DFT results

transition-state theory on optB88-vdW//r²SCAN+rVV10 (no better than guessing on published processes) run on pair of bare Cu(111) and, as its reference, amorphous SiO₂ with 4.1 OH/nm², initial uptake of dichlorobis(cyclopentadienyl)hafnium with no inhibitor, precursor at 10 Pa (remark: r2SCAN+rVV10 missed its lab check on sticking probabilities; first steps on ideal surfaces, not a film's selectivity; one patch of a glass that a learned potential made; the limits are for a further step that takes 1 s or no time; the reference surface relaxed to a lower form; the slab has a lower form; this approach missed its lab check on selectivity; uptake on Cu(111) may be too high; uptake on SiO2 may be too low) finished: lower limit of log_10[R_uptake(Cu(111))/R_uptake(SiO₂)] at 150 °C = -9.2, lower limit of log_10[R_uptake(Cu(111))/R_uptake(SiO₂)] at 250 °C = -8.5, lower limit of log_10[R_uptake(Cu(111))/R_uptake(SiO₂)] at 350 °C = -7.0, upper limit of log10 of the uptake rate on Cu(111) over that on SiO₂ at 150 °C = -0.9, upper limit of log10 of the uptake rate on Cu(111) over that on SiO₂ at 250 °C = -0.4, upper limit of log10 of the uptake rate on Cu(111) over that on SiO₂ at 350 °C = 0.0